- bare (101) surface of anatase TiO₂, ordered monolayer of the sulfonic acid C4H10O3S (R-SO3H → RSO3* + H*, R = butyl, H* on a surface anion), 5.17 molecules per square nanometre, with 2 in the computational cell: BEEF-vdW on rev-vdW-DF2 geometries (remark: not checked against measurements) energy change per molecule on reaction of the gas with the uncoated surface (negative if energy is released) -1.16 eV
- O-vacancy defect near the interface of an amorphous HfO₂ film on amorphous InGa₃Zn₂O₈, 2.5 Å deep in a-InGa₃Zn₂O₈, measured from interface 1: TASK (remark: one site in one model; a metastable level in HSE06; the glass itself may hold the carrier; includes a wider rearrangement of the stack; a lower structure may be missing; the same calculation in HSE06 missed its lab check) trap energy E_T − E_V for the +2/+1 transition, with respect to the a-InGa₃Zn₂O₈ valence band 2.37 eV
- B adatom on W(110): rev-vdW-DF2 d(B_ads–W_surf), shortest 2.10 angstrom
- pyrrole adsorbed on Ir(111), with a quarter layer of O in fcc hollows (2×2), 0.98 intact molecules per nm²: vdW-DF2 (remark: a bond of the surface opens) length of the shortest adsorbate-to-surface C-O bond 1.35 angstrom
- H at the Σ5(001) twist GB in fcc Rh, interstitial solute, 2.77×10¹⁴ atoms/cm²: LAK + Landauer transport (remark: the same calculation in r2SCAN missed its lab check on pure metals' clean boundaries; may not be converged) solute-induced increase in specific grain boundary resistance 0.020 fΩ m², areal resistance 0.396 fΩ m², 1 − T̄ (T̄ = mean electron transmission probability) 48.7 %, Landauer conductance divided by cross-sectional area 1.231 ×10¹⁵ S/m²
- fluorine incorporated in place of oxygen in the amorphous In₂O₃ network, O site, d(O–In) = 2.12, 2.12, 2.18, 2.25 Å in the pristine structure: DFT-r2SCAN (remark: a learned potential made the glass; not checked against measurements; one site in one model) energy of the oxygen vacancy filling reaction with half a molecule of F₂ (defect charge 0 unfilled and +1 filled, Fermi level at the conduction band minimum, negative if favoured) -5.10 eV, energy of the oxygen vacancy filling reaction with half a molecule of F₂ (defect charge +2 unfilled and +1 filled, Fermi level at the conduction band minimum, negative if favoured) -4.16 eV
- quartz (silica) (space group P3₂21), pair made of N replacing O and an interstitial Cu atom, charge +1, spin 1/2, about C1 symmetry, nucleus: Cu with 1 N at 1.82 Å and 3 O at 1.93 to 2.31 Å, part of the defect and with the most spin: DFT-HSE06 local spin population from Voronoi analysis 0.662 electrons, atomic s spin population ρ_s (PAW sphere) 0.043 electrons, p-orbital spin population in the atom's PAW sphere 0.002 electrons, d-projected spin magnetization within the atom's PAW sphere 0.599 electrons
- bare Cu(111), reaction iPrOH → C3H7O* + H* (by C-H scission; iPrOH = isopropanol), 0.88 nm² cell, gas at 10 Pa: transition-state theory on r²SCAN+rVV10 (remark: this method missed its lab check on sticking probabilities; a structure isn't fully relaxed; with estimated vibrations) log₁₀ of the Arrhenius prefactor for the surface reaction starting from the adsorbed state, in s⁻¹, at 250 °C 12.8, lg(k/s⁻¹) for the reaction starting from the adsorbed state, 250 °C 1.5
- gaseous nPrNH2, name: propylamine: ωB97M-V without VV10//ωB97X-D3(BJ) dipole moment 1.40 D, mean static electronic polarizability volume α′ 7.56 Å^3
- gas-phase reaction Mo(cyclo[CH2CHCHCHCHCHCH])(CO)2 + Si(OH)(NH2)3 → MoH(cyclo[CH2CHCHCHCHCHCH])(OSi(NH2)3)(CO)2, second reactant: a molecular model of a silanol on nitride; surface modeled: silicon nitride: transition-state theory with Eckart tunneling on ωB97M-V//ωB97X-D3(BJ) (remark: not checked against measurements) decadic logarithm of the reaction rate constant in cm³ per molecule per second at 100 °C in the high-pressure limit -17.5, decadic logarithm of the reaction rate constant in cm³ per molecule per second at 200 °C in the high-pressure limit -17.4, decadic logarithm of the reaction rate constant in cm³ per molecule per second at 300 °C in the high-pressure limit -17.2, decadic logarithm of the reaction rate constant in cm³ per molecule per second at 400 °C in the high-pressure limit -17.1
- gas-phase dissociative ionization e⁻ + CH2NHMe → NHMe⁺ (rearranged) + CH2 + 2 e⁻, parent molecule: methylaminomethyl radical: PBE0-D3(BJ)//ωB97X-D3(BJ) (remark: not checked against measurements) thermochemical threshold at 0 K 10.32 eV
- wurtzite cadmium selenide (space group P6₃mc), C replacing Se: r²SCAN+rVV10 with HSE06 band edges (remark: a charge may not be stable) highest stable charge state 3 e, lowest stable charge state -2 e
- gas-phase dissociation Sn(O2CH)2⁻ (rearranged) → Sn(O2CH) + O2CH⁻: ωB97M-V//ωB97X-D3(BJ) (remark: not checked against measurements) dissociation energy (T = 0 K) 1.77 eV
- gas-phase dissociative ionization e⁻ + IrCp(CO)(PF3) → IrCp(CO) + PF3⁺ + 2 e⁻: B2GP-PLYP-D3(BJ)//ωB97X-D3(BJ) (remark: not checked against measurements; a ground state's spin is unsure) thermochemical threshold at 0 K 14.54 eV
- a free-standing (110) film of 6 cation layers cut from tetragonal (P42/nmc) Hf0.5Zr0.5O2, indexed on a 3.6 × 3.6 × 5.2 Å cell, Hf and Zr in alternate planes, 1×2 cell, bare, held to its symmetry: HSE06 on r²SCAN+rVV10 geometries (remark: not checked against measurements; keeps its phase only while its symmetry is held; the k-mesh can miss a band edge) electron affinity from the bulk CBM, averaged over both surfaces 3.29 eV
- ZrO₂ (polar orthorhombic, No. 29) doped with Ca and Ta on 3.12% and 6.25% of the cation sites respectively, stress-free cell, one SQS of composition Zr₂₉Ta₂CaO₆₄, uniform +P to -P reversal, polar ↔ spacer layers: DFT-r2SCAN (remark: the same calculation in r2SCAN+rVV10 missed its lab check; another path to the same state is lower; real films switch at far lower fields) forward intrinsic coercive field (maximum-slope estimate from the switching path) 10.4 MV/cm, backward intrinsic coercive field (maximum-slope estimate from the switching path) 11.0 MV/cm
- a-InGaZnO₄ at a low density of 5.53 g/cm³, In atom (bonded to 5 O; 3.81 Å from the defect) at interstitial H (charge -1; as H on metal; nearest metals Zn at 1.6 Å, Zn at 1.7 Å, Zn at 2.9 Å, Zn at 3.1 Å and In at 3.3 Å): LAK on r²SCAN geometries (remark: such values missed their lab check, which had only other elements; a learned potential made the glass; usually not the lowest form at this charge) ¹¹⁵In NQCC (C_Q) 268 MHz
- layered hexagonal (held flat) ZnO with uncompensated vacancies on 2.08% of the O sites, Zn₄₈O₄₇ periodic cell, no epitaxial constraint, relaxed lattice: r²SCAN+rVV10 average QTAIM atomic charge of Zn 1.28 e, average QTAIM atomic charge of O -1.31 e
- the reaction (Cp)* → cyclo[CCHCHCHCH]* + H* on Al/Ni-terminated NiAl(110) precovered with 12.8 Al per nm², 0.94 nm² cell: rev-vdW-DF2 (remark: this method missed its lab check on clean surfaces' barriers) E_a of the reverse step, with the products adsorbed apart as the reference 1.12 eV, TS energy shift, covered minus clean surface, gas-referenced 0.37 eV
- clean Ru(0001), reaction Ti(NMe2)4 → C8H23N4Ti* + H* (by C-H scission; Ti(NMe2)4 = tetrakis(dimethylamido)titanium) at a full inhibitor layer of bis(dimethylamino)dimethylsilane (bound by SiMe2(NMe2)2 → SiC6H17N2* + ½ H2; 1.9 per nm²), 1.57 nm² supercell: r²SCAN+rVV10 (remark: the inhibitors move aside, over an unknown barrier) atoms-in-molecules (AIM) charge of the reacting C atom at the transition state 0.33 e, atoms-in-molecules (AIM) charge of the reacting H atom at the transition state -0.14 e
- the gas-phase dissociative electron attachment e⁻ + Ni(C2H4)(CO)2 → Ni(C2H4)(CO)⁻ + CO: B2GP-PLYP-D3(BJ)//ωB97X-D3(BJ) (remark: not checked against measurements; the double hybrid and the other functionals disagree; spin-contaminated) thermochemical threshold at 0 K 3.06 eV
- second intermediate in the aqueous cleavage of the Si-O bond of SiF3-OSi(CH3)3 (a cluster model of a silylated oxide or low-k film) by H3PO4, 3 further explicit waters, etchant at 1 mol/L, associative path; at this point: adduct: B3LYP-D4/C-PCM Si(central)–O(leaving) bond length 1.740 angstrom
- CH₂CHCH₂* ⟶ CH₂CCH₂* + H* at the Ni-terminated (100) facet of δ-phase Ni₂Si (lattice constants b < a < c): harmonic transition-state theory on RPBE//rev-vdW-DF2 lg(k_fwd/s⁻¹) at 200 °C -0.9, lg(k_fwd/s⁻¹) at 300 °C 1.5, lg(k_fwd/s⁻¹) at 400 °C 3.1, lg(k_rev/s⁻¹) at 300 °C, site-normalised, unit coverages 7.6
- Ti substitution for Cu at the (112)[11̄0] symmetric tilt GB in CuAl₂ (θ phase), 1 solute atom per 0.83 nm²: DFT-PBEsol (remark: not checked against measurements) impurity segregation energy at the most favourable site with respect to a substitutional lattice site in bulk CuAl₂ (negative = exothermic) -1.25 eV
- gaseous In(OSiH3), name: (siloxo)indium: ωB97M-V//ωB97X-D3(BJ) positive-ion energy change on relaxing from the neutral's geometry -0.51 eV, energy change of the anion on relaxation from the neutral geometry -0.12 eV
- fcc nickel, In substitutional: DFT-PBEsol (remark: the same calculation in RPBE missed its lab check) diagonal component of the isotropic elastic dipole tensor, P_11 = P_22 = P_33 (positive for lattice expansion) 12.1 eV
- beta-Ga2O3 (space group C2/m), Li on Ga's site next to N on O's site, charge 0, at a 6-fold site of Ga and a 3-fold site of O, C1 symmetry: PBEsol at r²SCAN's lattice N-O bond distance at the defect site 1.358 angstrom, interatomic distance d_Li–O from the defect Li, averaged over 2 adjacent O atoms 1.957 angstrom
- tetragonal SrPd₂Si₂ (space group I4/mmm), r²SCAN geometry: DFT-r2SCAN v_F (Fermi-surface average) 6.57 ×10⁵ m/s
- beta-silicon nitride, Sb replacing Si, M_tot = 0 μ_B at q = +1, M_tot = 1 μ_B at q = 0: DFT-HSE06 (remark: one charge is never the lowest (negative U)) (+/0) CTL above the VBM 3.41 eV, (+/0) CTL below the CBM 2.36 eV
- gaseous NiO(OH)⁺, quintet, cation of: hydroxooxonickel: r²SCAN-D4//ωB97X-D3(BJ) (remark: the triplet is spin-contaminated, so the true gap may differ much; a ground state's spin is unsure) ΔE(quintet → triplet) excluding zero-point energy 0.11 eV
- bare TiN(100) slab, bis(tert-butylimido)bis(dimethylamido)molybdenum adsorbed on a full inhibitor layer of trimethoxy(propyl)silane (bound by Si(nPr)(OMe)3 → SiC5H13O2* + CH3O*; 1.7 per nm²), 1.78 nm² supercell: transition-state theory on optB88-vdW//r²SCAN+rVV10 (remark: not checked against measurements; its electronic state is in doubt; with estimated vibrations) log10 k_des (k_des in s⁻¹) for desorption of the intact molecule at 150 °C 9.7, log10 k_des (k_des in s⁻¹) for desorption of the intact molecule at 250 °C 11.6, log10 k_des (k_des in s⁻¹) for desorption of the intact molecule at 350 °C 12.9
- the gas-phase dissociative electron attachment e⁻ + IrCp(SMe2) → Ir(SMe2) + Cp⁻: PBE0-D3(BJ)//ωB97X-D3(BJ) (remark: not checked against measurements; a ground state's spin is unsure) thermochemical threshold at 0 K 1.76 eV